| formula | space group | functional | result |
|---|---|---|---|
| KAuC3 | P-3m1 | r2SCAN+rVV10, for the best-conducting or the mean polarisation | energy of the first plasmon for the polarisation of highest conductivity or averaged over polarisations 1.68 eV |
| K2Zn2TeS4 | C2/m | r2SCAN+rVV10 | net spin moment 0.0 μB/atom |
| Al2ThZn2 | I4/mmm, no. 139 | r2SCAN | ρ 7.30 g cm⁻³; E_coh 3.65 eV atom⁻¹; total DOS at the Fermi energy 0.30 per eV per atom |
| CaO4Ti2 | Cmcm, no. 63 | r2SCAN | net spin moment 0.0 μB/atom |